orthorhombic HfTiCSi (Pmc2_1), (010) slab, 14.4 Å thick film
functional: DFT-LDA
density of states within about 0.2 eV of the Fermi level: 0.447 states/eV per atom

trigonal Si2CGe (P3m1), (11-20) slab, 10.4 Å thick film
functional: DFT (PBE)
density of states within about 0.2 eV of the Fermi level: 0.180 states/eV per atom

Ir, (001) slab, 15.3 Å thick film
functional: DFT (PBEsol)
density of states within about 0.2 eV of the Fermi level: 1.052 states/eV per atom

monoclinic Hf4TiC5 (C2/m), (100) slab, 13.9 Å thick film
functional: DFT (PBEsol)
density of states within about 0.2 eV of the Fermi level: 0.348 states/eV per atom